{"compound": "beta-Ga2O3", "space_group": "C2/m", "system": "P-for-O substitution (PO), on the 4i site with 3 Ga neighbours at a mean 1.87 Å", "method": "DFT-HSE06", "remark": "a further charge may be stable; not checked against measurements", "highest stable charge q [e]": 5, "lowest stable charge state [e]": -1}
{"compound": "the reaction CH3CCH* → CH3CC* + H* on Al-terminated γ-TiAl(110)", "method": "RPBE//rev-vdW-DF2", "remark": "not checked against measurements", "reaction energy with each species adsorbed separately [eV]": -0.24}
{"compound": "a Ga dangling bond (backed by two As and one O) with added H near the interface of Al2O3 on Ga-terminated GaAs(001)", "system": "0.7 Å into the GaAs from interface 1, the upper cation-terminated (001) face of GaAs against Al2O3", "method": "DFT-r2SCAN", "remark": "one site in one model; a lower structure may be missing; not checked against measurements", "energy of reaction for passivation, with the atomic chemical potential fixed by H2 molecules and EF at the centre of the GaAs band gap (negative if energy is released) [eV]": -0.50}
{"compound": "H interstitial near the amorphous HfO2/amorphous InGa3Zn2O8 interface", "system": "3.8 Å into the amorphous HfO2 from interface 2, bonded to 1 O at charge +1, bonded to 3 Hf at charge -1", "method": "HISS", "remark": "one site in one model; includes a wider rearrangement of the stack; the same calculation in HSE06 missed its lab check", "effective U for charge state 0 [eV]": -3.83}
{"compound": "single Rh adatom at a B-type step on Rh(111) with Ti in every other edge site", "method": "transition-state theory on RPBE with PBEsol's prefactor", "remark": "the same calculation in r2SCAN+rVV10 missed its lab check on barriers; the adatom is metastable, as it's lower once it enters or rearranges the surface; the added element's arrangement is assumed", "Γ_hop per path for step descent at 25 °C [s⁻¹]": 310, "Γ_hop per path for step descent at 100 °C [s⁻¹]": 30000, "Γ_hop per path for step descent at 250 °C [s⁻¹]": 5.4e+06, "Γ_hop per path for step descent at 400 °C [s⁻¹]": 9.5e+07}
{"compound": "wurtzite AlN with Zn on 4.17% of the cation sites and Ti on 4.17% of the cation sites", "system": "stress-free, one quasi-random Al44Zn2Ti2N48 cell, single domain", "method": "DFT (LDA)", "remark": "the same calculation in r2SCAN+rVV10 missed its lab check", "d33 [pm/V]": 6.7, "d31 [pm/V]": -2.7, "d15 [pm/V]": -3.1, "effective d33,f of a film clamped by its substrate, along c [pm/V]": 4.87}
{"compound": "P21/c ZrO2 with 12.5% of the cations replaced by Ti", "system": "stress-free, one quasi-random Zr28Ti4O64 cell", "method": "r2SCAN+rVV10", "remark": "not checked against measurements", "mean optical dielectric constant": 5.12}
{"compound": "gas-phase reaction SiH3(NsBu2) → SiH2(NsBu2) + H", "method": "a collision-limit estimate on ωB97M-V//PBE0-D3(BJ)", "remark": "not checked against measurements", "upper-bound log10 k(p→∞) at 200 °C, with k in s⁻¹": -24.6, "upper-bound log10 k(p→∞) at 300 °C, with k in s⁻¹": -17.4, "upper-bound log10 k(p→∞) at 400 °C, with k in s⁻¹": -12.3}